Simulation summary

- one Ru atom on a free-standing 1H-WS2 sheet with an O impurity on one S site of the upper surface, adsorption from the upper side, 81 sheet atoms per supercell: HSE06+rVV10 on r2SCAN+rVV10 geometries highest filled level relative to the vacuum (on the atom's side) -5.16 eV, lowest empty level relative to the vacuum (on the atom's side) -3.76 eV
- gas-phase dissociative ionization e⁻ + IrCp(C2Me2)(CO) → Ir(C2Me2)(CO)⁺ + Cp + 2 e⁻, C2Me2: 2-butyne: ωB97M-V//ωB97X-D3(BJ) (remark: not checked against measurements) thermochemical threshold energy at 0 K 10.84 eV